According to r2SCAN+rVV10, the clean InP(110) surface after uptake of 20.4 F atoms/nm² (1.47 nm² cell) (remark: a rebuilt layer, which a real surface needn't reach; from a provisional projection) has a mean ICOHP of the intact In–P back bonds before modification, for surface In bonded to 2 F of the added atoms of -4.58 eV and a mean ICOHP per intact In–P back bond in the modified surface, surface In carrying 2 added F of -4.47 eV.
According to r2SCAN ΔSCF on r2SCAN+rVV10 geometries, a Zr atom (bonded to 4 Cl, and to 3 O of the surface) of intact adsorbed ZrCl4 on (0001)-oriented α-Al2O3 with its surface hydroxylated to 15.3 bridging OH per nm² (coverage 0.73 per nm²) (remark: not checked against measurements; less sure for a transition metal in a compound) has a Zr 3d5/2 binding energy shift relative to Zr bonded to 4 Cl in gas-phase ZrCl4 of -2.86 eV, an initial-state contribution to the zirconium 3d5/2 chemical shift from zirconium with 4 bonded chlorine neighbours in ZrCl4 vapour of -1.77 eV and a final-state component ΔE_final of the Zr 3d5/2 shift from Zr bonded to 4 Cl in ZrCl4 gas of -1.09 eV.
According to DFT (r2SCAN), a Zn atom (bonded to 5 O; 3.86 Å from the defect) at an O vacancy holding two H (charge +2; as one H on metal and a hydroxyl; the missing O was bonded to 2 In and 2 Ga; nearest metals Ga at 1.8 Å, In at 2.0 Å, Ga at 2.4 Å, In at 2.6 Å and In at 3.7 Å) in amorphous phase of InGaZnO4 (270 K/ps quench) (remark: not checked against measurements; a learned potential made the glass; without the cell's charged background, about 0.2 eV higher per unit of positive charge; with the core hole its sign may differ) has an initial-state contribution to the Zn 1s binding energy shift from the average over Zn atoms in the defect-free film of 0.28 eV and a defect-induced initial-state shift in the Zn 1s binding energy of the same atom of 0.39 eV.
At the r2SCAN+rVV10 level, one Ar atom in amorphous SiO2 of low density (at one cell's bottleneck, in a ring of 8 Si and 8 O atoms, centred 2.36 Å from the nearest atom of the undisturbed glass, closest contact Ar to O 2.73 Å) (remark: not checked against measurements; the glass is a bond-switching model) shows an E_TS − E_gas for permeation (TS: highest point of the easiest path through the glass, gas: free-gas reference state) of 0.65 eV, an activation energy for diffusion, from the most stable site to the top of the easiest path through the glass of 0.86 eV and a change in the permeation barrier due to zero-point motion of 0.02 eV.
According to r2SCAN + dilute-defect thermodynamics, RhSi (space group Pnma) (0.2 at.% excess Si) (remark: this method missed its lab check on diffusion in compounds) has a Q_eff (E_f + E_m) for diffusion via Si vacancies, ∥ a, 300 °C of 5.32 eV.
According to PBEsol on HSE06 geometries, the model's 2 O atoms bonded to two Ga and one Hf in the amorphous InGa3Zn2O8 in a stack of amorphous HfO2 on an amorphous InGa3Zn2O8 substrate (remark: atoms' shifts narrowly missed their lab check; one small model of the interface) has a mean initial-state O 1s binding energy shift relative to the average in the amorphous InGa3Zn2O8 interior of -0.24 eV, a min ΔE_B(O 1s, initial state) relative to the amorphous InGa3Zn2O8 interior mean of -0.29 eV and a max. initial-state O 1s BE shift (vs. mean BE inside the a-InGa3Zn2O8) of -0.18 eV.
At the DD-PBE0 level, oxygen vacancy in 2:3:1 amorphous In-Ga-Zn oxide (In:Ga:Zn cation ratio) (mean over sites) (remark: a learned potential made the glass; not checked against measurements; in r2SCAN it would probably ionise first at most sites; a larger cell would probably lower r2SCAN's barrier at most sites) shows a lowest one-hop vacancy diffusion barrier, q = 0 of 1.97 eV.
At the optB88-vdW//r2SCAN+rVV10 level, the reaction [C6H6N]* + Ru(PhEt)(Et-chd) → [C6H6N]Ru(PhEt)* + Et-chd (Ru(PhEt)(Et-chd) = (1-ethyl-1,4-cyclohexadiene)(ethylbenzene)ruthenium) at a full inhibitor layer of aniline (bound by aniline → C6H6N* + ½ H2; 1.9 per nm²) on bare Ru(0001) (1.57 nm² cell) (remark: not checked against measurements; from a constrained structure, not a true saddle; the true top may be higher) shows an E_TS relative to the separated reactants of 0.32 eV and an E_a from the adsorbed state of 1.57 eV.